A surface O atom (bonded to Ga, and to Si of the adsorbate; 0.4 Å above the adsorbate-free surface's top heavy atom) beside the adsorbed product of the step O-H* + Si2Cl6 → O-Si(SiCl3)Cl2* + HCl (SiCl3 = trichlorosilyl) on amorphous InGaZnO4 with 6.9 OH per nm² (coverage 0.86 per nm²) was studied in r2SCAN+rVV10 (remark: one small patch, and a learned potential made the glass; the surface is metastable, as it has a lower form; the product may have lower forms), where its bond length O-Ga equals 1.81 Å and its bond length O-Si (to the adsorbate) equals 1.59 Å.